formula; system; functional; remark; average interatomic distance in the bonds that stretch [angstrom]
(101) surface of α-cristobalite SiO2 with 4.9 Q³ silanols/nm²; "band of the antisymmetric C-H stretch of CH3 bonded to N (the lower in wavenumber of 2 such; 3 modes per cell) at the reacting site after the step O-SiMe3* + Sn(NMe2)4 → O-Sn(NMe2)3* + SiMe3(NMe2) (earlier: SiMe3(NMe2) binds at O-H and loses NMe2 as HNMe2), cell area 1.6 nm²"; rev-vdW-DF2; the product may have lower forms; 1.106